Within HSE06, a substitutional Ir impurity at the Hf site in m-HfO2 (total spin moment of 1 μB in the -4 charge state and 0 μB in the -5 charge state, with a metastable structure in the -4 charge state) (remark: it has rearranged away from the named sites; one charge is never the lowest (negative U); such barriers missed their lab check, and real ones can be far lower) is found to have a classical capture barrier from the configuration-coordinate curves (electron capture at charge -4) of 0.00 eV and a Marcus capture barrier (electron capture at charge -4) of 0.00 eV.